Simulation summary

r2SCAN+SOC predicts that LiPt8 (I4/mmm, #139) has a mean atomic volume of 14.8 Å³ per atom. MACE-MPA-0 (machine-learned potential) predicts that ScNb4 (C2/m) has a mean atomic volume of 18.9 Å³ per atom.